{"compound": "tetragonal Zn2SnSiP4", "space_group": "I-4", "method": "DFT (PBEsol)", "C13 [GPa]": 61.47, "C33 [GPa]": 123.0, "C44 [GPa]": 60.51, "polycrystalline Poisson's ratio ν (Hill average)": 0.261, "polycrystalline P-wave velocity [km/s]": 5.933, "polycrystalline transverse sound velocity [km/s]": 3.373}
{"compound": "trigonal CrVTiN3", "space_group": "P3m1", "method": "DFT (PBEsol)", "remark": "not the ground state", "C13 [GPa]": 191.1, "C33 [GPa]": 461.5, "C44 [GPa]": 202.8, "max. atomic spin moment ms [μB]": 1.983, "polycrystalline Poisson's ratio ν (Hill average)": 0.250, "polycrystalline P-wave velocity [km/s]": 9.341}
{"compound": "Nb2Mg", "space_group": "I4/mmm", "method": "r2SCAN meta-GGA", "C13 [GPa]": 59.12, "C33 [GPa]": 92.66, "C44 [GPa]": 39.69, "polycrystalline Poisson's ratio ν (Hill average)": 0.310, "polycrystalline P-wave velocity [km/s]": 4.888, "polycrystalline transverse sound velocity [km/s]": 2.563}
{"compound": "rhombohedral CsIn4I5", "space_group": "R-3m", "method": "HSE06 hybrid DFT", "C13 [GPa]": 10.99, "C33 [GPa]": 16.73, "C44 [GPa]": 9.53, "polycrystalline Poisson's ratio ν (Hill average)": 0.315, "polycrystalline P-wave velocity [km/s]": 2.135, "polycrystalline transverse sound velocity [km/s]": 1.110}